Simulation summary

Crystal & Space group & Functional & Result \\
\hline
monoclinic RuOsTe$_4$ (ruthenium osmium telluride) & P2/m, no. 10 & r2SCAN & per-atom electron population of the occupied Ru(4d) states 7.5; centre of gravity of the occupied Ru 4d states with respect to the top of the valence band -2.26 eV; per-atom electron population of the occupied Os(5d) states 7.3; centre of gravity of the occupied Os 5d states with respect to the top of the valence band -2.40 eV; per-atom electron population of the occupied Te(5s) states 1.8; centre of gravity of the occupied Te 5s states with respect to the top of the valence band -12.08 eV \\
monoclinic KNaFeO$_3$ (potassium sodium iron oxide) & C2/c, no. 15 & r2SCAN+U & per-atom electron population of the occupied K(3p) states 6.0; centre of gravity of the occupied K 3p states with respect to the top of the valence band -12.02 eV; per-atom electron population of the occupied Fe(3d) states 5.7; centre of gravity of the occupied Fe 3d states with respect to the top of the valence band -5.01 eV; per-atom electron population of the occupied O(2p) states 5.1; centre of gravity of the occupied O 2p states with respect to the top of the valence band -2.15 eV \\